First-principles data

compound  symmetry  method  E_mix (ref. Ga2PSb and Ga2AsSb, both C2/m) [meV atom⁻¹]
Ga4AsPSb2  P-1  MACE-MPA-0 (machine-learned potential)  3.852